Computed values

Within HSE06//r2SCAN+rVV10, the removal of one surface atom as Si(g) on initially bare 4H-SiC(11-20) after adsorption of 0.9 S per nm² (1.07 nm² cell) (remark: not checked against measurements; an upper bound) is found to have a ΔE_rem (minimum over sites found, any ligands supplied by the surface) of 7.93 eV. A surface Hf atom (bonded to 7 O; 3.1 Å below the adsorbate-free surface's top heavy atom) beside intact adsorbed TiF4 on am-HfO2 with a surface OH concentration of 6.7 per nm² (coverage 0.84 per nm²) was studied in PBEsol ΔSCF on r2SCAN+rVV10 geometries (remark: its lab check passed, but had no case like this; one small patch, and a learned potential made the glass; partly dissociated, with a bond stretched by over 18%; its calibration, in a metal, may not carry over; a bond of the surface opens; less sure for a transition metal in a compound), where its BE(Hf 4f7/2) relative to E_vac of the surface prior to adsorption (single-line experimental calibration) equals 20.69 eV. An In atom (bonded to 5 O at 2.08 to 2.28 Å) in amorphous mixed oxide of indium, gallium and zinc in the atomic proportions 1:1:4 (defect-free, quenched sample 6) was studied in DFT-r2SCAN (remark: such values missed their lab check, which had only other elements; a learned potential made the glass), where its ¹¹⁵In NMR quadrupolar coupling parameter C_Q equals 179 MHz and its electric field gradient asymmetry parameter equals 0.81. Within transition-state theory on RPBE//r2SCAN+rVV10, the reaction GeH3* + H* → GeH2* + H2(g) (elimination from an adsorbed fragment; the group's H leaves with the other site's H) at two bonded surface atoms (Ge-GeH3 and Ge-H) on Ge(110) surface with all other surface sites capped by H (1.36 nm² cell) (remark: not checked against measurements) is found to have a log10(k/s⁻¹) at 300 °C of -1.0, a log10(k/s⁻¹) at 400 °C of 1.1 and a log10(k/s⁻¹) at 500 °C of 2.7. polar orthorhombic (Pca21) HfO2 with Sc on 6.25% of the cation sites and H on 3.12% of the anion sites (stress-free, one quasi-random Hf30Sc2O62H2 cell, lowest unconstrained path found for polarization reversal in 32 formula units) was studied in DFT (LDA) (remark: not checked against measurements), where its polarization switching barrier equals 48.4 meV per formula unit. Within DFT-HSE06, a Ga vacancy near the In0.5Ga0.5As(110)/Al2O3 interface (9.1 Å into the In0.5Ga0.5As from interface 2, the lower (110) face of In0.5Ga0.5As against Al2O3, at a site bonded to 4 As) (remark: one site in one model; one charge is only metastable; the defect moves or rebonds away from this site; this method missed its lab check) is found to have a (+3/+1) charge transition level above the VBM of In0.5Ga0.5As of -0.18 eV, a distance below the In0.5Ga0.5As CBM of the Fermi level at which charge states +3 and +1 have equal formation energy of 0.70 eV, a (+3/+1) charge transition level above the a-Al2O3 VBM of 3.19 eV, an E_CBM(a-Al2O3) − ε(+3/+1) of 2.25 eV, a (+2/+1) charge transition level above the VBM of In0.5Ga0.5As of -0.48 eV and a distance below the In0.5Ga0.5As CBM of the Fermi level at which charge states +2 and +1 have equal formation energy of 0.99 eV. Within DFT-r2SCAN, B diffusion along the coincidence interface of Rh(111) with O-terminated α-quartz SiO2(0001) (matched at 13:4 surface cells, rotated by 13.9°, SiO2 strained by -1.5% and -1.5%) (remark: this method missed its lab check; an idealized interface) is found to have an excess energy of B on a substitutional site over the most favorable B configuration there of 0.00 eV. Within TASK, an O vacancy near the interface of orthorhombic HfO2(100) on amorphous SiO2 (3.0 Å into the amorphous SiO2 from interface 1, at a site bonded to 2 Si) (remark: one site in one model; shallow levels aren't counted) is found to have a lowest-energy charge state with the Fermi level at the valence-band maximum of orthorhombic HfO2 of 2 e and a most stable charge state for E_F at the conduction band minimum of orthorhombic HfO2 of 0.00 e. The 12 O atoms (those within 4 Å of the defect) at an O vacancy (charge 0; the missing O was bonded to 4 Zn; nearest metals Zn at 1.2 Å, Zn at 1.5 Å, Zn at 2.6 Å, Zn at 3.0 Å and Zn at 3.0 Å) in amorphous In-Zn oxide (In:Zn = 1:3) was studied in DFT-r2SCAN (remark: not checked against measurements; a learned potential made the glass; it may ionize in a larger cell; includes a lasting rearrangement of the glass), where its initial-state contribution to the mean oxygen 1s binding-energy shift from the same atoms in the absence of the defect equals 0.12 eV. Within DFT-HSE06, an O vacancy with one H 2.5 Å away (charge 0; as H on metal; the missing O was bonded to 2 In and 2 Zn; the metals nearest to the vacant site are In at 2.3 Å, Zn at 2.4 Å, Zn at 2.4 Å, In at 2.8 Å and Zn at 2.9 Å) in amorphous form of InGaZnO4 (remark: not checked against measurements; a learned potential made the glass; it may ionize in a larger cell) is found to have an excess energy over the mean of the next higher and next lower charge states (positive means never the ground state) of 0.87 eV. Within PBEsol on r2SCAN geometries, vacancy-assisted Be migration in divanadium nitride (P-31m) (on V's site, paired with a vacancy of V, rich limits set by the pure elements or spontaneous vacancies, ignoring other compounds) (remark: the same calculation in r2SCAN missed its lab check; a structure wasn't relaxed in its final electronic state; diffusion in real samples may be far faster) is found to have an E_a for diffusion, equilibrium c_v, V-rich of 5.20 eV and an E_a for diffusion, equilibrium c_v, N-rich of 3.52 eV. Within r2SCAN ΔSCF on r2SCAN+rVV10 geometries, an N atom (bonded to 2 C and Hf, and to W of the surface; one of 3 alike) of intact adsorbed Hf(NEtMe)4 on bare W(110) (coverage 0.67 per nm²) (remark: its lab check passed, but had no case like this) is found to have an E_B(N 1s) (E_F = 0, calibrated to one experimental line) of 398.63 eV.